Calculated properties

Within MACE-MPA-0 (machine-learned potential), BaSrAlGa7 (Cm) is found to have a speed of sound (shear waves, polycrystal) of 2.171 km/s and a Θ$_{D}$ (elastic) of 254.6 K. A two-dimensional crystal of In$_{2}$SeTe was studied in DFT-PBE (remark: doubtful), where its electron affinity χ equals 4.27 eV.